{"formula": "unfunctionalized TiN(100)", "case": "ordered monolayer of the thiol C18H38S (R-SH → RS* + ½ H2, R = octadecyl), 4.48 molecules per nm², 2 per cell", "xc": "rev-vdW-DF2", "remark": "this kind of calculation missed its lab check", "z_max(molecules) − z_max(uncoated surface), excluding H atoms [Å]": 19.8}
{"formula": "α-Al2O3(0001) hydroxylated to 15.3 bridge-bonded OH per nm²", "case": "ordered monolayer of the silanetriol C11H26O4Si (O-H* + R-Si(OH)3 → O-Si(OH)2R* + H2O, R = 11-hydroxyundecyl), 5.11 molecules per nm², 1 per cell", "xc": "rev-vdW-DF2", "remark": "this kind of calculation missed its lab check; the silanes aren't cross-linked", "z_max(molecules) − z_max(uncoated surface), excluding H atoms [Å]": 16.8}
{"formula": "bare (-111) surface of the monoclinic polymorph of HfO2", "case": "ordered monolayer of the carboxylic acid C9H18O2 (R-COOH → RCOO* + H*, R = octyl, H* on a surface anion), 2.29 molecules per nm², 1 per cell", "xc": "rev-vdW-DF2", "remark": "this kind of calculation missed its lab check", "z_max(molecules) − z_max(uncoated surface), excluding H atoms [Å]": 4.6}
{"formula": "bare Ru(0001)", "case": "ordered monolayer of the alcohol C4H10O (R-OH → RO* + ½ H2, R = butyl), 3.97 molecules per nm², 1 per cell", "xc": "rev-vdW-DF2", "remark": "this kind of calculation missed its lab check", "z_max(molecules) − z_max(uncoated surface), excluding H atoms [Å]": 5.6}
{"formula": "adsorbate-free Cu(111) surface", "case": "ordered monolayer of the alkyne C12H5F17 (R-C≡CH → RCC* + ½ H2, R = 1H,1H,2H,2H-perfluorodecyl), 3.64 molecules per nm², 2 per cell", "xc": "rev-vdW-DF2", "remark": "this kind of calculation missed its lab check", "z_max(molecules) − z_max(uncoated surface), excluding H atoms [Å]": 14.0}
{"formula": "bare Mo(110)", "case": "ordered monolayer of the phosphonic acid C8H19O3P (R-PO(OH)2 → RPO3* + H2, R = octyl), 4.77 molecules per nm², 1 per cell", "xc": "rev-vdW-DF2", "remark": "this kind of calculation missed its lab check", "z_max(molecules) − z_max(uncoated surface), excluding H atoms [Å]": 11.4}
{"formula": "adsorbate-free W(110) surface", "case": "ordered monolayer of the thiol C10H5F17S (R-SH → RS* + ½ H2, R = 1H,1H,2H,2H-perfluorodecyl), 2.83 molecules per nm², 1 per cell", "xc": "rev-vdW-DF2", "remark": "this kind of calculation missed its lab check", "z_max(molecules) − z_max(uncoated surface), excluding H atoms [Å]": 12.7}
{"formula": "α-cristobalite SiO2(101) surface with 4.9 single silanol groups per nm²", "case": "ordered monolayer of the aminosilane C6H17NSi (O-H* + R-SiMe2(NMe2) → O-SiMe2R* + HNMe2, R = ethyl), 2.45 molecules per nm², 2 per cell", "xc": "rev-vdW-DF2", "remark": "this kind of calculation missed its lab check", "z_max(molecules) − z_max(uncoated surface), excluding H atoms [Å]": 3.1}
{"formula": "unfunctionalized Cu2O(111)", "case": "ordered monolayer of the amine C10H6F17N (R-NH2 → RNH2*, R = 1H,1H,2H,2H-perfluorodecyl), 3.23 molecules per nm², 1 per cell", "xc": "rev-vdW-DF2", "remark": "this kind of calculation missed its lab check; a non-stoichiometric surface may be more stable; includes a rearrangement of the surface", "z_max(molecules) − z_max(uncoated surface), excluding H atoms [Å]": 12.2}
{"formula": "bare (001) surface of the monoclinic polymorph of WO3", "case": "ordered monolayer of the alcohol C10H5F17O (R-OH → RO* + H*, R = 1H,1H,2H,2H-perfluorodecyl, H* on a surface anion), 1.84 molecules per nm², 1 per cell", "xc": "rev-vdW-DF2", "remark": "this kind of calculation missed its lab check; protons moved, so the layer isn't quite the equation's product", "z_max(molecules) − z_max(uncoated surface), excluding H atoms [Å]": 7.5}